Simulation summary

transition-state theory on rev-vdW-DF2//r2SCAN+rVV10 run on bare Cu(111), reaction [C6H6N]* + Hf(MeCp)2Me(OMe) → Me* + [C6H6N]Hf(MeCp)2(OMe) (Hf(MeCp)2Me(OMe) = methoxo(methyl)bis(methylcyclopentadienyl)hafnium) at a full inhibitor layer of aniline (bound by aniline → C6H6N* + ½ H2; 5.4 per nm²), less one molecule per cell,, 1.48 nm² cell, gas at 10 Pa (remark: not checked against measurements; a surface atom is drawn up, over an unknown barrier; from a constrained structure, not a true saddle; the top may be a constrained point on the way into the layer; with estimated vibrations) finished: Arrhenius activation energy of the reaction from the adsorbed state at 250 °C = 2.16 eV, decadic logarithm of the rate coefficient in s⁻¹ for reaction out of the adsorbed state at 250 °C = -9.2, common logarithm of the rate coefficient for the reverse process (per second) at 250 °C = 3.5, log10 γ (γ = reaction probability per collision) at 250 °C = -23.8
transition-state theory on r2SCAN+rVV10 run on amorphous HfO2 with 6.7 OH per nm², reaction HfCl4 → HfCl3* + Cl* at a full inhibitor layer of 1,2,4-triazole (bound by triazole + OH* → C2H2N3* + H2O; 4.2 per nm²), less one molecule per cell,, 1.19 nm² cell, gas at 10 Pa (remark: not checked against measurements; an unconfirmed saddle; one patch of a glass that a learned potential made; with estimated vibrations) finished: Arrhenius activation energy of the reaction from the adsorbed state at 250 °C = 1.12 eV, log10 of the prefactor of the reaction from the adsorbed state in s⁻¹ at 250 °C = 12.8, decadic logarithm of the rate coefficient in s⁻¹ for reaction out of the adsorbed state at 250 °C = 2.0, common logarithm of the rate coefficient for the reverse process (per second) at 250 °C = 1.7, log10(forward TOF / s⁻¹) at 250 °C, without the back reaction = 1.7
transition-state theory on r2SCAN+rVV10 run on OH-terminated a-MoO3 (4.1 OH/nm²) as a model for molybdenum native oxide, reaction [C4H9S]* + Ru(tmm)(CO)3 → [C4H9S]Ru(tmm)(CO)2* + CO (Ru(tmm)(CO)3 = tricarbonyl(trimethylenemethane)ruthenium) at a full inhibitor layer of butanethiol (bound by BuSH + OH* → C4H9S* + H2O; 4.1 per nm²), 1.46 nm² cell, gas at 10 Pa (remark: not checked against measurements; from a constrained structure, not a true saddle; one patch of a glass that a learned potential made; with estimated vibrations) finished: Arrhenius activation energy of the reaction from the adsorbed state at 250 °C = 2.40 eV, log10 of the prefactor of the reaction from the adsorbed state in s⁻¹ at 250 °C = 14.0, decadic logarithm of the rate coefficient in s⁻¹ for reaction out of the adsorbed state at 250 °C = -9.1, common logarithm of the rate coefficient for the reverse process (per second) at 250 °C = 4.9, log10 γ (γ = reaction probability per collision) at 250 °C = -20.5
transition-state theory on optB88-vdW//r2SCAN+rVV10 run on clean (110) facet of W, reaction Hf(NMe2)4 → C8H23HfN4* + H* (by C-H scission; Hf(NMe2)4 = tetrakis(dimethylamido)hafnium) at a full inhibitor layer of phenol (bound by phenol → C6H5O* + ½ H2; 2.7 per nm²), less one molecule per cell,, 1.48 nm² cell, gas at 10 Pa (remark: not checked against measurements; an unconfirmed saddle; its electronic state is in doubt; with estimated vibrations) finished: Arrhenius activation energy of the reaction from the adsorbed state at 250 °C = 0.52 eV, decadic logarithm of the rate coefficient in s⁻¹ for reaction out of the adsorbed state at 250 °C = 3.5
transition-state theory on optB88-vdW//r2SCAN+rVV10 run on TiN(111) fully covered by NH groups sitting where the next N atoms would be, reaction N-H* + Hf(OtBu)4 → N-Hf(OtBu)3* + tBuOH (Hf(OtBu)4 = tetrakis(tert-butoxo)hafnium), 1.47 nm² cell, gas at 10 Pa (remark: r2SCAN+rVV10 missed its lab check on sticking probabilities; the saddle covers only part of the step) finished: Arrhenius activation energy of the reaction from the adsorbed state at 250 °C = 0.83 eV, decadic logarithm of the rate coefficient in s⁻¹ for reaction out of the adsorbed state at 250 °C = 2.3, common logarithm of the rate coefficient for the reverse process (per second) at 250 °C = 9.7, log10 γ (γ = reaction probability per collision) at 250 °C = -6.3
transition-state theory on r2SCAN+rVV10 run on bare Ru(0001), reaction Ru(tmm)(CO)3 → Ru(tmm)(CO)2* + CO* (Ru(tmm)(CO)3 = tricarbonyl(trimethylenemethane)ruthenium) at a full inhibitor layer of diethyl sulfide (bound by Et2S → C2H5S* + C2H5*; 2.5 per nm²), 1.57 nm² cell, gas at 10 Pa (remark: not checked against measurements; from a constrained structure, not a true saddle; the inhibitors move aside, over an unknown barrier; the top may be a constrained point on the way into the layer; with estimated vibrations) finished: Arrhenius activation energy of the reaction from the adsorbed state at 250 °C = 0.98 eV, log10 of the prefactor of the reaction from the adsorbed state in s⁻¹ at 250 °C = 12.8, decadic logarithm of the rate coefficient in s⁻¹ for reaction out of the adsorbed state at 250 °C = 3.4, common logarithm of the rate coefficient for the reverse process (per second) at 250 °C = -9.5, log10 γ (γ = reaction probability per collision) at 250 °C = -8.7
transition-state theory on r2SCAN+rVV10 run on amorphous SiO2 film surface with an areal OH density of 4.1/nm², reaction O-H* + Y(MeCp)3 → O-Y(MeCp)2* + MeCpH (Y(MeCp)3 = tris(methylcyclopentadienyl)yttrium), 1.45 nm² cell, gas at 10 Pa (remark: this method missed its lab check on sticking probabilities; one patch of a glass that a learned potential made; the slab has a lower form) finished: Arrhenius activation energy of the reaction from the adsorbed state at 250 °C = 0.41 eV, log10 of the prefactor of the reaction from the adsorbed state in s⁻¹ at 250 °C = 12.8, decadic logarithm of the rate coefficient in s⁻¹ for reaction out of the adsorbed state at 250 °C = 8.9, common logarithm of the rate coefficient for the reverse process (per second) at 250 °C = 5.5, log10 γ (γ = reaction probability per collision) at 250 °C = 0.0
transition-state theory on rev-vdW-DF2//r2SCAN+rVV10 run on Mo(110), with half a layer of O in threefold hollows (2×1), reaction Ru(tmm)(CO)3 → RuC6H6O2* + CO* (Ru(tmm)(CO)3 = tricarbonyl(trimethylenemethane)ruthenium) at a full inhibitor layer of butanethiol (bound by BuSH → C4H9S* + ½ H2; 5.0 per nm²), less one molecule per cell,, 1.82 nm² cell, gas at 10 Pa (remark: not checked against measurements; a higher saddle may lie on the way; an unconfirmed saddle; the reference layer relaxed to a lower form; with estimated vibrations) finished: Arrhenius activation energy of the reaction from the adsorbed state at 250 °C = 2.27 eV, decadic logarithm of the rate coefficient in s⁻¹ for reaction out of the adsorbed state at 250 °C = -9.4, common logarithm of the rate coefficient for the reverse process (per second) at 250 °C = 3.1, log10(forward TOF / s⁻¹) at 250 °C, without the back reaction = -20.2
transition-state theory on optB88-vdW//r2SCAN+rVV10 run on AlN(0001), with NH2 on three in four of the top Al atoms and NH3 on the rest, carrying the product of N-H* + Mo(NMe2)4 → N-Mo(NMe2)3* + HNMe2, reaction Mo(NMe2)3* + H2 → MoH(NMe2)2* + HNMe2, 1.00 nm² cell, gas at 10 Pa (remark: not checked against measurements; its electronic state is in doubt; the polar slab has an unscreened field; the precursor's own reaction is doubtful; the reference surface relaxed to a lower form) finished: Arrhenius activation energy of the reaction from the adsorbed state at 250 °C = 1.32 eV, decadic logarithm of the rate coefficient in s⁻¹ for reaction out of the adsorbed state at 250 °C = -2.8, log10 γ (γ = reaction probability per collision) at 250 °C = -14.9
transition-state theory on rev-vdW-DF2//r2SCAN+rVV10 run on bare tetragonal W2N(001), β-Mo2N-type, reaction MoO2Cl2 → MoO2Cl* + Cl* at a full inhibitor layer of (dimethylamino)trimethylsilane (bound by SiMe3(NMe2) → SiC5H14N* + ½ H2; 2.0 per nm²), 1.46 nm² cell, gas at 10 Pa (remark: not checked against measurements; from a constrained structure, not a true saddle; its electronic state is in doubt; the slab has a lower form; with estimated vibrations) finished: Arrhenius activation energy of the reaction from the adsorbed state at 400 °C = 1.18 eV, decadic logarithm of the rate coefficient in s⁻¹ for reaction out of the adsorbed state at 400 °C = 4.4, common logarithm of the rate coefficient for the reverse process (per second) at 400 °C = 5.3, log10(forward TOF / s⁻¹) at 400 °C, without the back reaction = 3.9
transition-state theory on r2SCAN+rVV10 run on bare Pt(111), reaction [C4H9S]* + MoCl5 → Cl* + [C4H9S]MoCl4 at a full inhibitor layer of butanethiol (bound by BuSH → C4H9S* + ½ H2; 5.4 per nm²), 1.67 nm² cell, gas at 10 Pa (remark: not checked against measurements; a lower path may exist; each molecule is taken to wait as the bound ion; from a constrained structure, not a true saddle; the adsorbed precursor is ionized, so this holds only at about one per cell; the top may be a constrained point on the way into the layer; with estimated vibrations) finished: Arrhenius activation energy of the reaction from the adsorbed state at 400 °C = 1.94 eV, log10 of the prefactor of the reaction from the adsorbed state in s⁻¹ at 400 °C = 11.9, decadic logarithm of the rate coefficient in s⁻¹ for reaction out of the adsorbed state at 400 °C = -2.6
transition-state theory on rev-vdW-DF2//r2SCAN+rVV10 run on clean (111) facet of Rh, reaction SiMe3(NMe2) → C5H14NSi* + H* (by C-H scission; SiMe3(NMe2) = (dimethylamino)trimethylsilane), 0.99 nm² cell, gas at 10 Pa (remark: this method missed its lab check on sticking probabilities; its electronic state is in doubt; r2SCAN+rVV10's magnetism here may be an artefact; with estimated vibrations) finished: Arrhenius activation energy of the reaction from the adsorbed state at 250 °C = 0.29 eV, decadic logarithm of the rate coefficient in s⁻¹ for reaction out of the adsorbed state at 250 °C = 9.6, common logarithm of the rate coefficient for the reverse process (per second) at 250 °C = 4.9, log10 γ (γ = reaction probability per collision) at 250 °C = 0.0
transition-state theory on rev-vdW-DF2//r2SCAN+rVV10 run on hydrogen-terminated silicon (110) surface with one H atom on each topmost Si, reaction Mo(CO)6 → Mo(CO)5* + CO, 1.25 nm² cell, gas at 10 Pa (remark: this method missed its lab check on sticking probabilities) finished: Arrhenius activation energy of the reaction from the adsorbed state at 250 °C = 1.49 eV, decadic logarithm of the rate coefficient in s⁻¹ for reaction out of the adsorbed state at 250 °C = -1.2, common logarithm of the rate coefficient for the reverse process (per second) at 250 °C = 5.2, log10 γ (γ = reaction probability per collision) at 250 °C = -15.8
transition-state theory on HSE06-D3(BJ)//r2SCAN+rVV10 run on hydroxylated rutile SnO2(110) carrying 4.7 terminal OH per nm² and 4.7 bridging OH per nm², reaction O-H* + RuCp2 → O-Ru(C5H5)* + CpH (RuCp2 = bis(cyclopentadienyl)ruthenium), 1.29 nm² cell, gas at 10 Pa (remark: r2SCAN+rVV10 missed its lab check on sticking probabilities; an electron probably moves on adsorption; other bonds change too; sensitive to the slab's thickness) finished: Arrhenius activation energy of the reaction from the adsorbed state at 250 °C = 1.85 eV, decadic logarithm of the rate coefficient in s⁻¹ for reaction out of the adsorbed state at 250 °C = -5.4
transition-state theory on rev-vdW-DF2//r2SCAN+rVV10 run on β-Si3N4(0001) terminated with 6.0 Cl/nm² and 6.0 NH/nm², reaction MoCl5 → MoCl4(Cl)* + Cl* (in which the surface's Si-Cl bond parts, with what it took from the surface in brackets), 1.50 nm² cell, gas at 10 Pa (remark: this method missed its lab check on sticking probabilities) finished: Arrhenius activation energy of the reaction from the adsorbed state at 250 °C = 1.71 eV, decadic logarithm of the rate coefficient in s⁻¹ for reaction out of the adsorbed state at 250 °C = -4.7, common logarithm of the rate coefficient for the reverse process (per second) at 250 °C = -4.5, log10 γ (γ = reaction probability per collision) at 250 °C = -19.1
transition-state theory on rev-vdW-DF2//r2SCAN+rVV10 run on NiAl(110) (clean surface), reaction Ru(dmbd)(CO)3 → Ru(dmbd)(CO)2* + CO* (Ru(dmbd)(CO)3 = tricarbonyl(2,3-dimethylbutadiene)ruthenium), 0.92 nm² cell, gas at 10 Pa (remark: this method missed its lab check on sticking probabilities; a higher saddle may lie on the way; the adsorbed molecule has a nearly broken bond) finished: Arrhenius activation energy of the reaction from the adsorbed state at 250 °C = 0.01 eV, decadic logarithm of the rate coefficient in s⁻¹ for reaction out of the adsorbed state at 250 °C = 12.4, log10(forward TOF / s⁻¹) at 250 °C, without the back reaction = 4.1
transition-state theory on HSE06-D3(BJ)//r2SCAN+rVV10 run on GaN(0001), with OH on three in four of the top Ga atoms and H2O on the rest, reaction O-H* + MoF6 → O-MoF5* + HF, 1.05 nm² cell, gas at 10 Pa (remark: r2SCAN+rVV10 missed its lab check on sticking probabilities; a higher saddle may lie on the way; includes a surface proton's move; the polar slab has an unscreened field; the slab has a lower form) finished: Arrhenius activation energy of the reaction from the adsorbed state at 250 °C = 0.49 eV, decadic logarithm of the rate coefficient in s⁻¹ for reaction out of the adsorbed state at 250 °C = 9.1
transition-state theory on rev-vdW-DF2//r2SCAN+rVV10 run on amorphous TiO2 with adsorbed O-Ru(C6H6)(chd·H)* (OH density 4.1 per nm²) from the addition of Ru(C6H6)(chd) to O-H* with no gas-phase byproduct, reaction Ru(C6H6)(chd·H)* + H2 → RuH(C6H6)* + chd·H2, 1.46 nm² cell, gas at 10 Pa (remark: not checked against measurements; a lower path may exist; one patch of a glass that a learned potential made) finished: Arrhenius activation energy of the reaction from the adsorbed state at 250 °C = 1.10 eV, decadic logarithm of the rate coefficient in s⁻¹ for reaction out of the adsorbed state at 250 °C = 2.4, common logarithm of the rate coefficient for the reverse process (per second) at 250 °C = 9.4, log10 γ (γ = reaction probability per collision) at 250 °C = -10.5
transition-state theory on HSE06-D3(BJ)//r2SCAN+rVV10 run on amorphous Ta2O5 (4.7 OH nm⁻²) after the ligand exchange O-H* + RuCp2 → O-Ru(C5H5)* + CpH, reaction Ru(C5H5)* + H2 → RuH(C5H5)* + H* (with that H on an atom that held the fragment), 1.27 nm² cell, gas at 10 Pa (remark: not checked against measurements; a bond of the adsorbed molecule is much longer than in the gas; one patch of a glass that a learned potential made; the adsorbed and transition states count from slightly different forms of the surface; the slab has a lower form) finished: Arrhenius activation energy of the reaction from the adsorbed state at 250 °C = 1.20 eV, decadic logarithm of the rate coefficient in s⁻¹ for reaction out of the adsorbed state at 250 °C = 1.4, log10(forward TOF / s⁻¹) at 250 °C, without the back reaction = -4.8
transition-state theory on rev-vdW-DF2//r2SCAN+rVV10 run on 4H-SiC(0001), with one OH on each top Si atom, reaction Ru(PhEt)(Et-chd) → Ru(PhEt)* + Et-chd (with further changes of bonds; Ru(PhEt)(Et-chd) = (1-ethyl-1,4-cyclohexadiene)(ethylbenzene)ruthenium), 0.98 nm² cell, gas at 10 Pa (remark: this method missed its lab check on sticking probabilities; a lower path may exist; crowded by its periodic images; from a constrained structure, not a true saddle; on the hexagonally stacked one of this polytype's two terraces; with estimated vibrations) finished: Arrhenius activation energy of the reaction from the adsorbed state at 250 °C = 2.76 eV, decadic logarithm of the rate coefficient in s⁻¹ for reaction out of the adsorbed state at 250 °C = -13.7
transition-state theory on optB88-vdW//r2SCAN+rVV10 run on amorphous WO3 with 4.1 OH per nm² (a model of tungsten's native oxide), carrying the product of O-H* + Ru(EtCp)(dmpd) → O-Ru(EtCp)* + Hdmpd, reaction Ru(EtCp)* + H2 → RuH* + EtCpH, 1.46 nm² cell, gas at 10 Pa (remark: not checked against measurements; a lower path may exist; one patch of a glass that a learned potential made; the precursor's own reaction is doubtful; with estimated vibrations) finished: Arrhenius activation energy of the reaction from the adsorbed state at 250 °C = 1.04 eV, decadic logarithm of the rate coefficient in s⁻¹ for reaction out of the adsorbed state at 250 °C = 3.1, common logarithm of the rate coefficient for the reverse process (per second) at 250 °C = 8.1, log10(forward TOF / s⁻¹) at 250 °C, without the back reaction = -4.6